{"formula": "thermal ALD of CoAl on Al/Co-terminated CoAl(110) from Co(iPr-dad)2, then AlH3(N(CH3)3)", "case": "doses: 10 Pa for 2 s then 100 Pa for 10 s, with 5 s purges, iPr-dad: 1,4-diisopropyl-1,4-diazabutadiene", "xc": "a mean-field microkinetic model on rev-vdW-DF2 (worse than guessing on published processes)", "remark": "this model missed its lab check; the model has no sink for the precursor's carbon, so any that stays limits growth; the cycles deposit an excess of the co-reactant's metal, off the film's composition, with solid AlN favoured; the co-reactant alone keeps depositing its own metal", "net Co growth per cycle at 300 °C [atoms/nm²]": 0.16, "net Co growth per cycle at 400 °C [atoms/nm²]": 0.24}
{"formula": "Co(acac)2/NH3 thermal ALD process for Co on Co(0001)", "case": "doses: 10 Pa for 2 s then 100 Pa for 10 s, with 5 s purges, acac: acetylacetonate", "xc": "a mean-field microkinetic model on r²SCAN+rVV10//rev-vdW-DF2 (worse than guessing on published processes)", "remark": "this model missed its lab check; the model has no sink for the precursor's carbon, so any that stays limits growth; the precursor may be bound too weakly, as this method favours another spin; saturation is unsure, as dense layers rebuild the surface; no growth of Co, with solid C favoured; that may be false, as this functional puts deposition too far uphill", "net Co growth per cycle at 100 °C [atoms/nm²]": 0.00, "net Co growth per cycle at 200 °C [atoms/nm²]": 0.00, "net Co growth per cycle at 300 °C [atoms/nm²]": 0.011}